crystal; space group; system; theory; remark; result
Ba4GaTaO8; Cmmm; -; DFT (r2SCAN); -; median optical transition energy 8.989 eV
β-cesium lead bromide; -; -; hybrid DFT (HSE06); -; median optical transition energy 6.805 eV
Sr2TiPtO6; Fm-3m; -; DFT (PBEsol); -; median optical transition energy 5.560 eV
stannite Cu2ZnSiS4; I-42m; +1.6% biaxial strain in the (110) plane, other dimensions held; DFT (PBEsol); -; "median optical transition energy 5.197 eV; strain energy Es 5.402 meV atom⁻¹; mean biaxial stress (tension positive) 3.132 GPa"
α-PbO2-type tin dioxide; -; -; r2SCAN+rVV10; -; median optical transition energy 9.629 eV
8H-silicon carbide; -; +5.4% shear deformation between [11-20] and [1-100]; TM; -; median optical transition energy 7.313 eV
Mg2SnZnO4; P2/m, No. 10; under 16 GPa; DFT (PBEsol); -; median optical transition energy 4.750 eV
ordered In0.6Al0.4Sb; R3m, No. 160; -; DFT (PBEsol); -; median optical transition energy 2.949 eV
KTlC2O6; R-3, No. 148; -; mBEEF; -; median optical transition energy 8.130 eV
BeAg2F4; I-42m; -; DFT (PBEsol); -; median optical transition energy 8.249 eV
GaSbO4 (gallium antimonate); P2/c, No. 13; -; DFT (r2SCAN); -; median optical transition energy 9.983 eV
cotunnite hafnia; -; under uniaxial strain of +2% in the [010] direction; BEEF-vdW; -; "median optical transition energy 8.494 eV; strain energy Es 2.857 meV atom⁻¹; applied uniaxial stress (σ > 0 for tension) 4.742 GPa"
In2HfBr5I; I4mm; -; rev-vdW-DF2; -; "median optical transition energy 5.004 eV; hole conductivity effective mass (directional harmonic mean) 0.849 m_0"
PbTiGeO5; C2/c; at 16 GPa; TASK; -; median optical transition energy 8.105 eV
HgCN2; P21/c; -; rev-vdW-DF2; -; median optical transition energy 5.919 eV
CO2 (carbon dioxide); P42/mnm, No. 136; under 2 GPa; MVS; -; median optical transition energy 10.55 eV
ordered Cd0.8Zn0.2S; I-4m2, No. 119; (001)-plane biaxial strain: -1.6%; DFT (r2SCAN); -; "median optical transition energy 6.327 eV; strain energy Es 2.373 meV atom⁻¹; mean biaxial stress (tension positive) -0.893 GPa"
KSrBi; P4/nmm, No. 129; -; DFT (LDA); -; median optical transition energy 2.713 eV
SbOBr (antimony oxybromide); P4/nmm, No. 129; -; r2SCAN+D3(BJ); -; median optical transition energy 5.381 eV
K2Sn2O5; C2/m; -; DFT (r2SCAN); -; median optical transition energy 8.877 eV
YLuLa2O6; P-3m1; -; DFT (r2SCAN); -; median optical transition energy 8.568 eV
MoSe2 (molybdenum diselenide); P-6m2, No. 187; -; HSE06+BSE; -; median optical transition energy 3.686 eV
Sr3PbHf2O9; P-3m1, No. 164; -; DFT (PBEsol); -; "median optical transition energy 7.547 eV; hole conductivity effective mass (directional harmonic mean) 1.205 m_0"
Cs3SF; Pm-3m, No. 221; -; evGW@r2SCAN; doubtful: the result may have an error that comes from the set-up or the analysis; median optical transition energy 9.411 eV
Al7InN8; P-3m1; -; DFT (r2SCAN); -; median optical transition energy 9.438 eV
Ca2MgSi2Se7; P-421m, No. 113; -; vdW-DF2; -; median optical transition energy 5.385 eV
InS (indium monosulfide); Pnnm, No. 58; -; HSE06+BSE; -; median optical transition energy 4.035 eV
HfV2WO10; P4, No. 75; under 2.5 GPa; DFT (r2SCAN); -; median optical transition energy 5.691 eV
AgAlS2; Amm2; on the lattice of AgAlSe2; DFT (r2SCAN); doubtful: a control may not isolate what it is meant to, or may not be quite as described; median optical transition energy 5.957 eV
Sc2Ge2O5; P-3m1, No. 164; -; r2SCAN+rVV10; -; median optical transition energy 5.181 eV
Al3GaP4S12Se4; P1, No. 1; -; Hartree-Fock; -; median optical transition energy 14.10 eV
BaAs3; P21/c, No. 14; -; DFT (PBEsol); -; median optical transition energy 2.748 eV